Simulation summary

TPSS predicts that BaSrCaTaO$_{6}$ (No. 8) (remark: doubtful: it includes the strain energy of another functional's geometry) has an energy of mixing from Ba2CaTaO6 and Sr2CaTaO6 in the C2/m structure of 4.691 meV/atom.